DFT results

crystal & symmetry & system & functional & remark & result \\
\hline
diffusion of the interstitial F along the Σ7 (321)[-111] symmetric tilt grain boundary in CsCl-type RuAl & - & - & DFT-PBEsol & not checked against measurements; some host atoms leave their sites in the lowest form & energy of the defect at the boundary minus that of the same defect in bulk RuAl -2.20 eV \\
the reaction CCHC* → CHC* + C* on Rh(111) precovered with 6.0 N per nm² & - & 1.01 nm² cell & RPBE//rev-vdW-DF2 & the layer has a lower arrangement that the search missed & forward barrier Ea,fwd, referenced to the adsorbed reactant 1.58 eV; transition-state energy relative to the separately adsorbed products 0.81 eV; change in transition-state energy from the clean surface, with both energies relative to the gas 1.36 eV \\
amorphous-phase Ga2O3 & - & O atom (of a hydroxyl; neighbours Ga at 1.88 Å (which has 4 O), Ga at 1.96 Å (5 O); H at 0.982 Å; 0.98 Å from the defect) at interstitial H (charge +1; as a hydroxyl; nearest metals Ga at 2.5 Å, Ga at 2.5 Å, Ga at 2.7 Å, Ga at 2.9 Å and Ga at 3.1 Å), 1 eV line broadening, absolute energy scale set by the measured peak of ZnO & r2SCAN with half a core hole & such values missed their lab check; a learned potential made the glass & oxygen K-edge photoabsorption onset (defined by σ reaching 0.25 Mb) 534.33 eV; centroid energy of the O K-edge absorption spectrum between 528 and 548 eV 540.81 eV; energy of the 1st of 4 peaks in the oxygen K-edge X-ray absorption spectrum 536.2 eV; energy of the 2nd of 4 maxima in the oxygen K-edge X-ray absorption spectrum 539.7 eV; energy of the 3rd of 4 peaks in the O K-edge XAS spectrum 543.7 eV; O K-edge XANES peak energy (peak 4 of 4) 547.1 eV \\
Si-O cleavage by aqueous HF/HCl in a Si(OSiH3)2(OH)-OH cluster representing SiO2 & - & with 3 extra water molecules treated explicitly, 1 mol L⁻¹ preassembled etchant, via an associative pathway & ωB97M-V/SMD//B3LYP-D4 & this method missed its lab check & Gibbs free energy of the reactant complex relative to the separated reactants at 25 °C 21.0 kJ/mol; Gibbs energy change at 25 °C on going from the separated reactants to transition state 1 (Si-F formation accompanied by 3 H transfers) 57.4 kJ/mol; ΔGIM relative to the sum of the isolated reactants (adduct intermediate, T = 25 °C) 18.9 kJ/mol; free energy of the second transition state (Si–O bond breaking) relative to the isolated reactants at 25 °C 28.4 kJ/mol; ΔG of the product complex vs. separated reactants (25 °C) -3.8 kJ/mol \\
clean W(110) & - & surface W atom (bonded to H and 10 W, and to C of the adsorbate; level with the adsorbate-free surface's top heavy atom) beside intact adsorbed benzotriazole, surface coverage 0.88 nm⁻² & RPBE ΔSCF on r2SCAN+rVV10 geometries & its lab check passed, but had no case like this & W 4f7/2 core-level binding energy relative to EF (calibrated against one experimental peak) 31.11 eV; XPS chemical shift of W 4f7/2 from the substrate component -0.28 eV \\
Al(hfac)I2 adsorbed on Al/Cu-terminated η2-CuAl(001) (axes b < c < a) & - & hfac: hexafluoroacetylacetonate & detailed balance with unit sticking on RPBE//rev-vdW-DF2 & the same calculation in rev-vdW-DF2 missed its lab check on binding energies & desorption rate constant at 200 °C, log10(k/s⁻¹) 11.1; desorption rate constant at 300 °C, log10(k/s⁻¹) 12.5; desorption rate constant at 400 °C, log10(k/s⁻¹) 13.5 \\
a Ge vacancy near the interface of GeO2 on Ge(001) & - & 0.9 Å into the Ge from interface 1, at a site bonded to 2 Ge + 2 O & TASK & one site in one model; the defect moves or rebonds away from this site; includes a wider rearrangement of the stack; the carrier is trapped on other atoms nearby; not converged with the cell's size; the same calculation in HSE06 missed its lab check & effective correlation energy U_eff at charge state -1 -0.81 eV \\
Ru2Al3 intermetallic & I4/mmm & silicon diffusion via vacancies, replacing aluminum, with an aluminum-site vacancy as its partner & DFT-r2SCAN & - & QB(Si, TS) from Bader charge analysis -0.13 e; μ(Si) at the transition state 0 Bohr magnetons; saddle-point relaxation volume -7.8 Å3; d_min(Si-Ru) at the TS 2.34 angstrom; d_min(Si-Al) at the TS 2.57 angstrom \\